compound	case	theory	result
gaseous GeMe3(SiH3)	name: trimethyl(silyl)germane	ωB97X-D3(BJ)	Ge-C distance (center to ligand) 1.957 Å; Ge-Si distance 2.371 Å; C-Ge-C angle 109 degrees; C-Ge-Si angle 110 degrees
gaseous GeMe2Cl2	name: dichlorodimethylgermane	ωB97X-D3(BJ)	Ge-C distance (center to ligand) 1.930 Å; Ge-Cl distance (center to ligand) 2.151 Å; C-Ge-C angle 118 degrees; C-Ge-Cl angle 108 degrees; Cl-Ge-Cl angle 106 degrees